{"compound": "Be-doped rock-salt MgO (4 Be replacing Mg in 16 formula units)", "system": "one special quasirandom structure, (001) film biaxially strained by +2%, space group P1, pseudocubic a ≤ b", "method": "LDA", "remark": "not checked against measurements; includes local shifts around the defects", "average a-axis polar displacement of magnesium atoms [Å]": 0.056, "mean polar displacement Δ_Mg along b [Å]": 0.058, "mean polar displacement Δ_Mg along c [Å]": 0.060, "point-charge polarization with formal ionic charges [μC/cm2]": 51.9}